DFT results

| Formula | System | Functional | Remark | ICOHP_avg,before of retained Au–Au back bonds for surface Au that ends up bonded to 2 added O [eV] | Mean ICOHP of the intact Au–Au back bonds after modification, for surface Au bonded to 2 added O [eV] |
|---|---|---|---|---|---|
| O adsorbed on clean Au(111), coverage 13.7 nm⁻² | 0.87 nm² cell | r²SCAN+rVV10 | a rebuilt layer, which a real surface needn't reach; from a provisional projection | -0.68 | -0.53 |